Computed values

According to r2SCAN+rVV10, the polar Pca2₁ phase of ZrO₂ with 3.12 cat.% Ca and 3.12 cat.% W (unstressed, one Zr₃₀CaWO₆₄ special quasi-random structure, single-domain, long axis labelled 1, positive 3 along the polarization relative to the fluorite parent phase) (remark: not checked against measurements) has a piezoelectric constant e33 of -1.76 C/m², a piezoelectric constant e31 of -2.07 C/m², a piezoelectric constant e32 of -1.96 C/m², a piezoelectric constant e15 of -0.29 C/m² and a piezoelectric constant e24 of 0.74 C/m². At the r2SCAN+rVV10 level, polar orthorhombic (Pca21) ZrO2 with Ho on 6.25% of the cation sites and compensating vacancies on 1.56% of the O sites (stress-free, one quasi-random Zr30Ho2O63 cell, single domain, axis 1 the long one and 3 along the polarization as counted from fluorite) (remark: not checked against measurements) shows a piezoelectric constant e33 of -1.52 C/m², a piezoelectric constant e31 of -1.26 C/m², a piezoelectric constant e32 of -1.80 C/m², a piezoelectric constant e15 of -0.17 C/m² and a piezoelectric constant e24 of 0.71 C/m². According to HSE06, the polar Pca2₁ phase of ZrO₂ with 6.25 cat.% Mg and 6.25 cat.% Mo (unstressed, one Zr₂₈Mg₂Mo₂O₆₄ special quasi-random structure, single-domain, long axis labelled 1, positive 3 along the polarization relative to the fluorite parent phase) (remark: not checked against measurements) has a piezoelectric constant e33 of -1.99 C/m², a piezoelectric constant e31 of -3.15 C/m², a piezoelectric constant e32 of -2.32 C/m², a piezoelectric constant e15 of -0.46 C/m² and a piezoelectric constant e24 of 0.54 C/m². At the r2SCAN+rVV10 level, wurtzite ZnS doped with 50% Cd on the cation sites (unstressed single-domain crystal, disorder represented by a single Zn₂₄Cd₂₄S₄₈ quasirandom cell) (remark: not checked against measurements) shows a piezoelectric constant e33 of 0.39 C/m², a piezoelectric constant e31 of -0.23 C/m², a piezoelectric constant e15 of -0.19 C/m² and a piezoelectric constant e31,f of a clamped film of -0.39 C/m². At the r2SCAN level, polar o-Hf₀.₇₅Zr₀.₂₅O₂ with 3.12% of the cations replaced by Ca and 1.56% of the O sites left vacant as compensation (unstressed, one Hf₂₃Zr₈CaO₆₃ special quasi-random structure, single-domain, long axis labelled 1, positive 3 along the polarization relative to the fluorite parent phase) (remark: not checked against measurements) shows a piezoelectric constant e33 of -1.20 C/m², a piezoelectric constant e31 of -1.57 C/m², a piezoelectric constant e32 of -1.52 C/m², a piezoelectric constant e15 of -0.25 C/m² and a piezoelectric constant e24 of 0.60 C/m². At the LDA level, polar o-Hf₀.₅Zr₀.₅O₂ with 12.5% of the cations replaced by Pr and 3.12% of the O sites left vacant as compensation (unstressed, one Hf₁₄Zr₁₄Pr₄O₆₂ special quasi-random structure, single-domain, long axis labelled 1, positive 3 along the polarization relative to the fluorite parent phase) (remark: not checked against measurements) shows a piezoelectric constant e33 of -1.27 C/m², a piezoelectric constant e31 of -0.20 C/m², a piezoelectric constant e32 of -1.12 C/m², a piezoelectric constant e15 of 0.22 C/m² and a piezoelectric constant e24 of 0.85 C/m². According to HSE06, Y,Ge-codoped polar orthorhombic (Pca2_1) HfO₂ with Y on 12.5% and Ge on 6.25% of the cation sites and compensating vacancies on 3.12% of the O sites (unstressed, one Hf₂₆Y₄Ge₂O₆₂ special quasi-random structure, single-domain, long axis labelled 1, positive 3 along the polarization relative to the fluorite parent phase) (remark: not checked against measurements; functionals disagree widely) has a piezoelectric constant e33 of -0.90 C/m². According to LDA, (Zn, Ge)-codoped w-GaN with Zn on 25% and Ge on 25% of cation sites (unstressed single-domain crystal, disorder represented by a single Ga₂₄Zn₁₂Ge₁₂N₄₈ quasirandom cell) (remark: not checked against measurements) has a piezoelectric constant e33 of 0.72 C/m², a piezoelectric constant e31 of -0.42 C/m², a piezoelectric constant e15 of -0.30 C/m² and a piezoelectric constant e31,f of a clamped film of -0.61 C/m². At the HSE06 level, wurtzite AlN doped with 8.33% Fe on the cation sites (unstressed single-domain crystal, disorder represented by a single Al₄₄Fe₄N₄₈ quasirandom cell) (remark: not checked against measurements) shows a piezoelectric constant e33 of 1.47 C/m², a piezoelectric constant e31 of -0.58 C/m², a piezoelectric constant e15 of -0.29 C/m² and a piezoelectric constant e31,f of a clamped film of -1.03 C/m². At the r2SCAN level, polar o-Hf₀.₇₅Zr₀.₂₅O₂ with 12.5% of the cations replaced by Y and 3.12% of the O sites left vacant as compensation (unstressed, one Hf₂₁Zr₇Y₄O₆₂ special quasi-random structure, single-domain, long axis labelled 1, positive 3 along the polarization relative to the fluorite parent phase) (remark: not checked against measurements) shows a piezoelectric constant e33 of -0.62 C/m², a piezoelectric constant e31 of -0.45 C/m², a piezoelectric constant e32 of -1.04 C/m², a piezoelectric constant e15 of 0.12 C/m² and a piezoelectric constant e24 of 0.66 C/m². At the r2SCAN+rVV10 level, Sr-doped polar orthorhombic (Pca2_1) Hf₀.₅Zr₀.₅O₂ with Sr on 3.12% of cation sites, compensating vacancies on 1.56% and uncompensated vacancies on 3.12% of the O sites (unstressed, one Zr₁₆Hf₁₅SrO₆₁ special quasi-random structure, single-domain, long axis labelled 1, positive 3 along the polarization relative to the fluorite parent phase) (remark: not checked against measurements) shows a piezoelectric constant e33 of -1.32 C/m², a piezoelectric constant e31 of -1.02 C/m², a piezoelectric constant e32 of -1.36 C/m², a piezoelectric constant e15 of 0.00 C/m² and a piezoelectric constant e24 of 0.73 C/m². At the PBEsol level, non-centrosymmetric orthorhombic Pca21 ZrO₂ co-substituted with N on 3.12% of the anion positions and Cl on 3.12% of the anion positions (fully relaxed Zr₃₂O₆₀N₂Cl₂ supercell, single-domain, x_1 along the long axis and x_3 along P, with P referenced to fluorite) (remark: not checked against measurements) shows a piezoelectric constant e33 of -1.48 C/m², a piezoelectric constant e31 of -1.60 C/m², a piezoelectric constant e32 of -1.82 C/m², a piezoelectric constant e15 of -0.30 C/m² and a piezoelectric constant e24 of 0.67 C/m². According to r2SCAN, wurtzite ZnO doped with 25% Ca on the cation sites (film orientation (0001), +2% biaxial strain, single quasi-random Zn₃₆Ca₁₂O₄₈ supercell, mono-domain) (remark: not checked against measurements) has a piezoelectric constant e33 of 1.90 C/m², a piezoelectric constant e31 of -0.48 C/m², a piezoelectric constant e15 of -0.33 C/m² and a piezoelectric constant e31,f of a clamped film of -1.88 C/m². At the r2SCAN+rVV10 level, the polar Pca2₁ phase of HfO₂ with 3.12 cat.% Ca and 6.25 cat.% Ta (unstressed, one Hf₂₉Ta₂CaO₆₄ special quasi-random structure, single-domain, long axis labelled 1, positive 3 along the polarization relative to the fluorite parent phase) (remark: not checked against measurements) shows a piezoelectric constant e33 of -1.37 C/m², a piezoelectric constant e31 of -1.64 C/m², a piezoelectric constant e32 of -1.44 C/m², a piezoelectric constant e15 of -0.22 C/m² and a piezoelectric constant e24 of 0.67 C/m². At the LDA level, the polar Pca2₁ phase of Hf₀.₅Zr₀.₅O₂ with 6.25 cat.% Mg and 12.5 cat.% Nb (unstressed, one Hf₁₃Zr₁₃Nb₄Mg₂O₆₄ special quasi-random structure, single-domain, long axis labelled 1, positive 3 along the polarization relative to the fluorite parent phase) (remark: not checked against measurements) shows a piezoelectric constant e33 of -1.61 C/m², a piezoelectric constant e31 of -1.59 C/m², a piezoelectric constant e32 of -1.63 C/m², a piezoelectric constant e15 of -0.18 C/m² and a piezoelectric constant e24 of 0.76 C/m². At the LDA level, the polar Pca2₁ phase of HfO₂ with 12.5 cat.% Sc and 6.25 cat.% W (unstressed, one Hf₂₆Sc₄W₂O₆₄ special quasi-random structure, single-domain, long axis labelled 1, positive 3 along the polarization relative to the fluorite parent phase) (remark: not checked against measurements) shows a piezoelectric constant e33 of -1.60 C/m², a piezoelectric constant e31 of -1.74 C/m², a piezoelectric constant e32 of -1.55 C/m², a piezoelectric constant e15 of -0.27 C/m² and a piezoelectric constant e24 of 0.67 C/m². At the LDA level, Ti-substituted Pca2₁ Hf₀.₂₅Zr₀.₇₅O₂, 3.12% of cation sites (unstressed, one Zr₂₄Hf₇TiO₆₄ special quasi-random structure, single-domain, long axis labelled 1, positive 3 along the polarization relative to the fluorite parent phase) (remark: not checked against measurements) shows a piezoelectric constant e33 of -1.75 C/m², a piezoelectric constant e31 of -1.43 C/m², a piezoelectric constant e32 of -1.74 C/m², a piezoelectric constant e15 of -0.24 C/m² and a piezoelectric constant e24 of 0.79 C/m². At the LDA level, (Ca, Sn)-codoped w-GaN with Ca on 4.17% and Sn on 4.17% of cation sites (unstressed single-domain crystal, disorder represented by a single Ga₄₄Ca₂Sn₂N₄₈ quasirandom cell) (remark: not checked against measurements) shows a piezoelectric constant e33 of 0.90 C/m², a piezoelectric constant e31 of -0.48 C/m², a piezoelectric constant e15 of -0.34 C/m² and a piezoelectric constant e31,f of a clamped film of -0.74 C/m². According to LDA, Gd,Ti-codoped polar orthorhombic (Pca2_1) Hf₀.₅Zr₀.₅O₂ with Gd on 6.25% and Ti on 3.12% of the cation sites and compensating vacancies on 1.56% of the O sites (unstressed, one Zr₁₅Hf₁₄Gd₂TiO₆₃ special quasi-random structure, single-domain, long axis labelled 1, positive 3 along the polarization relative to the fluorite parent phase) (remark: not checked against measurements; functionals disagree widely) has a piezoelectric constant e33 of -1.25 C/m². At the LDA level, wurtzite ZnO with Ce on 2.08% of the cation sites and compensating vacancies on 2.08% of the cation sites (stress-free, one quasi-random Zn46CeO48 cell, single domain) (remark: not checked against measurements) shows a piezoelectric constant e33 of 1.39 C/m², a piezoelectric constant e31 of -0.51 C/m², a piezoelectric constant e15 of -0.37 C/m² and a piezoelectric constant e31,f of a clamped film of -1.18 C/m². At the PBEsol level, wurtzite ZnS doped with 33.3% Mg on the cation sites (unstressed single-domain crystal, disorder represented by a single Zn₃₂Mg₁₆S₄₈ quasirandom cell) (remark: not checked against measurements) shows a piezoelectric constant e33 of 0.36 C/m², a piezoelectric constant e31 of -0.20 C/m², a piezoelectric constant e15 of -0.15 C/m² and a piezoelectric constant e31,f of a clamped film of -0.34 C/m². At the LDA level, La,Si-codoped polar orthorhombic (Pca2_1) HfO₂ with La on 12.5% and Si on 6.25% of the cation sites and compensating vacancies on 3.12% of the O sites (unstressed, one Hf₂₆La₄Si₂O₆₂ special quasi-random structure, single-domain, long axis labelled 1, positive 3 along the polarization relative to the fluorite parent phase) (remark: not checked against measurements) shows a piezoelectric constant e33 of -0.51 C/m², a piezoelectric constant e31 of 0.25 C/m², a piezoelectric constant e32 of -0.26 C/m², a piezoelectric constant e15 of 0.58 C/m² and a piezoelectric constant e24 of 1.58 C/m². At the LDA level, polar orthorhombic (Pca21) Hf0.5Zr0.5O2 with Gd on 12.5% of the cation sites and F on 6.25% of the anion sites (stress-free, one quasi-random Hf14Zr14Gd4O60F4 cell, single domain, axis 1 the long one and 3 along the polarization as counted from fluorite) (remark: not checked against measurements) shows a piezoelectric constant e33 of -1.48 C/m², a piezoelectric constant e31 of -0.94 C/m², a piezoelectric constant e32 of -1.29 C/m², a piezoelectric constant e15 of -0.09 C/m² and a piezoelectric constant e24 of 0.70 C/m². According to PBEsol, polar o-Hf₀.₅Zr₀.₅O₂ with 6.25% of the cations replaced by Pr and 1.56% of the O sites left vacant as compensation (unstressed, one Hf₁₅Zr₁₅Pr₂O₆₃ special quasi-random structure, single-domain, long axis labelled 1, positive 3 along the polarization relative to the fluorite parent phase) (remark: not checked against measurements) has a piezoelectric constant e33 of -1.51 C/m², a piezoelectric constant e31 of -1.45 C/m², a piezoelectric constant e32 of -1.63 C/m², a piezoelectric constant e15 of -0.25 C/m² and a piezoelectric constant e24 of 0.68 C/m². According to PBEsol, wurtzite ZnO with Cd on 8.33% of the cation sites ((0001) film at -3% biaxial strain, one quasi-random Zn44Cd4O48 cell, single domain) (remark: not checked against measurements; the gap is narrow, which makes responses unsure) has a piezoelectric constant e33 of 0.96 C/m², a piezoelectric constant e31 of -0.87 C/m², a piezoelectric constant e15 of -0.63 C/m² and a piezoelectric constant e31,f of a clamped film of -1.32 C/m². At the HSE06 level, wurtzite ZnO doped with 16.7% Mn on the cation sites (unstressed single-domain crystal, disorder represented by a single Zn₄₀Mn₈O₄₈ quasirandom cell) (remark: not checked against measurements) shows a piezoelectric constant e33 of 1.17 C/m², a piezoelectric constant e31 of -0.57 C/m², a piezoelectric constant e15 of -0.43 C/m² and a piezoelectric constant e31,f of a clamped film of -1.17 C/m². According to PBEsol, polar orthorhombic (Pca21) HfO2 with Ca on 3.12% of the cation sites, compensating vacancies on 1.56% of the O sites and uncompensated vacancies on 1.56% of the O sites (stress-free, one quasi-random Hf31CaO62 cell, single domain, axis 1 the long one and 3 along the polarization as counted from fluorite) (remark: not checked against measurements) has a piezoelectric constant e33 of -1.31 C/m², a piezoelectric constant e31 of -1.22 C/m², a piezoelectric constant e32 of -1.31 C/m², a piezoelectric constant e15 of -0.17 C/m² and a piezoelectric constant e24 of 0.67 C/m². At the PBEsol level, the polar Pca2₁ phase of ZrO₂ with 6.25 cat.% Mg and 6.25 cat.% W (unstressed, one Zr₂₈Mg₂W₂O₆₄ special quasi-random structure, single-domain, long axis labelled 1, positive 3 along the polarization relative to the fluorite parent phase) (remark: not checked against measurements) shows a piezoelectric constant e33 of -1.65 C/m², a piezoelectric constant e31 of -2.09 C/m², a piezoelectric constant e32 of -1.80 C/m², a piezoelectric constant e15 of -0.32 C/m² and a piezoelectric constant e24 of 0.78 C/m².